Calculated properties

Crystal & Symmetry & System & Method & Remark & Result \\
\hline
monoclinic HfO2 & P21/c & interstitial Ti, charge +1, spin 1/2, about Ci symmetry, nucleus: O with 1 Ti at 2.05 Å and 3 Hf at 2.08 to 2.19 Å, 2.05 Å from the atom with the most spin, mean of 2 alike & HSE06 hybrid DFT & - & isotropic ¹⁷O hyperfine coupling a 1.47 MHz; axial ¹⁷O hyperfine coupling b (A∥ = a + 2b) -1.91 MHz; quadrupole coupling eQVzz/h of ¹⁷O 0.60 MHz; field-gradient asymmetry η 0.67; net spin on the atom (in its Voronoi cell) 0.019 electrons; net p spin on the atom (in its PAW sphere) 0.001 electrons \\
a-InGaZnO (In:Ga:Zn = 2:1:3) & - & O atom (of a hydroxyl; neighbours Zn at 2.23 Å (which has 4 O), Zn at 2.28 Å (5 O), In at 2.35 Å (6 O), In at 2.44 Å (6 O); H at 0.974 Å; 0.97 Å from the defect) at interstitial H (charge -1; as a hydroxyl; nearest metals Zn at 2.5 Å, Zn at 2.6 Å, In at 2.7 Å, In at 2.9 Å and Zn at 2.9 Å) & r²SCAN ΔSCF & a learned potential made the glass; it may ionize in a larger cell; metals trap two of the electrons, and in HSE06 such forms are almost never as stable as charge +1; without the cell's charged background, about 0.2 eV higher per unit of positive charge & core-level O 1s binding-energy shift (relative to its element's mean in the defect-free film) 1.30 eV \\
AlCl2 adsorbed on Mo(111) & - & - & rev-vdW-DF2 & - & net Bader charge on the adsorbate -0.32 e; work function change on adsorption (one adsorbate per 1.2 nm²) 0.31 eV; highest harmonic wavenumber of the adsorbate 337 cm-1 \\
gas-phase dissociative electron attachment e⁻ + YH(NHMe)2 → Y(NHMe)2⁻ + H & - & - & r²SCAN-D4//ωB97X-D3(BJ) & not checked against measurements & thermochemical threshold energy at 0 K 2.35 eV \\
bare W(110) surface & - & reaction Hf(NMe2)4 → C8H23HfN4* + H* (by C-H scission; Hf(NMe2)4 = tetrakis(dimethylamido)hafnium) at a full inhibitor layer of butanal (bound by butanal → C4H7O* + ½ H2; 4.0 per nm²), less one molecule per cell,, 1.48 nm² slab cell, gas phase at 10 Pa & transition-state theory on r²SCAN+rVV10 & not checked against measurements; assumes that the H is carried off; with estimated vibrations & log10 of the net rate per site in s⁻¹, ignoring competing reactions (150 °C) 0.0; log10 of the net rate per site in s⁻¹, ignoring competing reactions (250 °C) -1.3; log10 of the net rate per site in s⁻¹, ignoring competing reactions (350 °C) -2.2 \\
amorphous SiO2 with 4.1 OH per nm² & - & reaction O-[C3H9Si]* + Ru(EtCp)2 → O-Ru(EtCp)* + [C3H9Si]EtCp (Ru(EtCp)2 = bis(ethylcyclopentadienyl)ruthenium) at a full inhibitor layer of hexamethyldisilazane (bound by SiMe3(NHSiMe3) + H* → SiC3H9* + SiC3H11N; 2.8 per nm²), less one molecule per cell,, 1.45 nm² cell & r²SCAN+rVV10 & not checked against measurements; a higher saddle may lie on the way; from a constrained structure, not a true saddle; one patch of a glass that a learned potential made; the slab has a lower form & transition-state energy (relative to the separated reactants) 2.99 eV; activation barrier (from the adsorbed state) 3.73 eV \\
the reaction iPr-amd* + HCOOH* → HiPr-amd* + HCOO* on Cu(111) & - & HiPr-amd: N,N'-diisopropylacetamidine, iPr-amd: N,N'-diisopropylacetamidinate & harmonic transition-state theory on optB88-vdW//rev-vdW-DF2 & the same calculation in rev-vdW-DF2 missed its lab check on barriers & log10 of the forward rate constant in s⁻¹ (200 °C, per site at unit coverages) 11.6; log10 of the forward rate constant in s⁻¹ (300 °C, per site at unit coverages) 11.6; log10 of the forward rate constant in s⁻¹ (400 °C, per site at unit coverages) 11.5; log10 of the backward rate constant in s⁻¹ (300 °C, per site at unit coverages) 6.8 \\
loss of H from the side group of cyclo[C(C(CH₂)(CH₃))CHCHC(CH₃)CHCH]* to the surface, giving cyclo[C(C(CH₂)₂)CHCHC(CH₃)CHCH]* + H*, on Ru(10-15) & - & - & optB88-vdW//rev-vdW-DF2 & the same calculation in rev-vdW-DF2 missed its lab check & activation barrier from the adsorbed reactant 0.51 eV; energy of the transition state relative to the gas-phase reactant -3.33 eV \\
magnesium aluminate spinel & - & point defect Cu_{Al} & r²SCAN with HSE06 band edges & such peaks were too low in GaN; this method missed its lab check on levels & emission peak if radiative (electron capture at charge 0) 2.56 eV \\
4H-silicon carbide & P6₃mc, No. 186 & point defect Co_{C}, 4H, C(k) site, q = +1, off-center Co (vacancy-interstitial-like), no phonon-carrier scattering, n_def = 1×10²⁰ cm⁻³, orientational average & r²SCAN + T-matrix and Boltzmann transport & this method missed its lab check on dopants that give free carriers; the defect's scattering is probably a little low & reduction of the lattice thermal conductivity at 300 K 69 %; added thermal resistivity at 300 K 5.1 m K/kW \\
gas-phase ion-pair formation e⁻ + AlH(NMe2)2 → AlH(NMe2)⁺ + NMe2⁻ + e⁻ & - & - & r²SCAN-D4//ωB97X-D3(BJ) & not checked against measurements & thermochemical threshold energy at 0 K 10.01 eV \\
Ge(111), with one H on each top Ge atom & - & etch step (*Ge)3GeH + CF2(g) → (*Ge)2GeH-CF2-*Ge (CF2 inserting into the Ge-Ge back bond), 1.25 nm² cell & r²SCAN+rVV10 & not checked against measurements & adsorption energy before reaction (negative if bound) -0.14 eV; reaction energy (from the separated reactants to the product) -0.99 eV \\